Calculated properties

Bi$_{2}$MnO$_{4}$ (space group P2$_{1}$/c) was studied in r2SCAN, where its enthalpy of formation equals -1.41 eV atom⁻¹.

Within r²SCAN+U, FeTiO$_{3}$F (space group Pc) is found to have a mass per unit volume of 4.46 g/cm³ and an E$_{hull}$ (compound itself excluded from the hull) of 22 meV atom⁻¹. In the lab, FeTiO3F (rutile, P42/mnm) shows a density of 4.39 g/cm³ (X-ray density, X-ray cell).

The (100) facet of SrFeAlTiN$_{2}$ (space group P2$_{1}$/m) was studied in PBEsol, where its E$_{surf}$ equals 1.34 J/m^2.

KSr5Ru3Ta2O18 (space group R3) was studied in r2SCAN, where its mass per unit volume equals 6.24 g/cm³, its energy of cohesion equals 5.77 eV atom⁻¹ and its Fermi-level density of states equals 0.175 per eV per atom.